DFT results

hafnium titanium niobium carbide (Hf$_2$Ti$_3$Nb$_3$C$_4$) (space group P3m1, trigonal), neutral missing Hf atom (v$_{Hf}$) (next to 6 Hf, 3 Nb and 3 Ti), 48-atom cell, μ$_i$ = μ$_i$(pure element) | r2SCAN | formation energy 2.51 eV